Calculated properties

According to transition-state theory on r2SCAN+rVV10 (no better than guessing on published processes), the initial uptake of (2,4-dimethylpentadienyl)(ethylcyclopentadienyl)ruthenium after the inhibitor acetic acid (100 Pa; a layer with a one-molecule gap in each cell wherever it stays) on bare (100)-oriented TiN relative to amorphous Si3N4 with surface group densities of 4.3 nm⁻² for NH2 and 4.3 nm⁻² for NH (precursor pressure of 10 Pa) (remark: this method missed its lab check on sticking probabilities; first steps on ideal surfaces, not a film's selectivity; one patch of a glass that a learned potential made; the slab has a lower form; this approach missed its lab check on selectivity; uptake on Si3N4 is rough; uptake on TiN(100) is rough) has a log10 of the uptake rate on TiN(100) over that on Si3N4 (150 °C) of 0.3, a log10 of the uptake rate on TiN(100) over that on Si3N4 (250 °C) of 0.3 and a log10 of the uptake rate on TiN(100) over that on Si3N4 (350 °C) of 0.1.